DFT results

DD-PBE0 on HSE06 geometries run on B1 MgO, substitutional Pd impurity at the Mg site, charge 0, spin 1, about Oh symmetry, nucleus: Pd with 6 O at 2.20 Å, part of the defect and with the most spin (remark: transition-metal guests' couplings missed their lab check; the orbital term is left out, and may be large) finished: anisotropic hyperfine parameter b for ¹⁰⁵Pd (A∥ = a + 2b) = 0.00 MHz